Simulation summary

Q: What does LDA give for Sc<sub>2</sub>Zn<sub>3</sub>Al (space group P6<sub>3</sub>/mmc, No. 194) (remark: doubtful: it includes the strain energy of another functional's geometry)?
A: The ΔH<sub>f</sub> is -0.4 eV/atom.

Task: estimate the PBEsol result for the (10-10) surface of ZrPdSi (space group P-62m) (22.8 Å film).
Answer: surface energy per unit area 2.5 J/m^2

Task: estimate the HSE06 result for neutral nickel on the titanium site in TiNi<sub>5</sub>Si (space group P4/mmm, No. 123) (supercell size: 28 atoms).
Answer: DOS within ~0.4 eV of E<sub>F</sub> 0.150 states/eV per atom, spin polarisation of the electronic states near the Fermi level -1.31 %, total magnetic moment per cell 2.002 μ_B and largest local magnetic moment (spin contribution) 1.394 μ_B

Q: What does rVV10 give for a free-standing 2D crystal of PdSe<sub>6</sub>I<sub>2</sub> (space group P-1, No. 2) (2 ML)?
A: The electron affinity (EA) is 4.9 eV.